{"formula": "rhombohedral CAl4F6O", "sg": "#160", "xc": "rVV10", "remark": "doubtful", "mean distance from the F site to its first shell of neighbours [Å]": 1.695}
{"formula": "monoclinic C5H5FIN", "sg": "#11", "xc": "HSE06+D3", "mean distance from the F site to its first shell of neighbours [Å]": 1.322}
{"formula": "monoclinic C8H4F2O2", "sg": "#15", "xc": "r2SCAN+D3(BJ)", "mean distance from the F site to its first shell of neighbours [Å]": 1.337}
{"formula": "Li2CrF4", "sg": "C2/m", "xc": "HSE06", "mean distance from the F site to its first shell of neighbours [Å]": 2.144}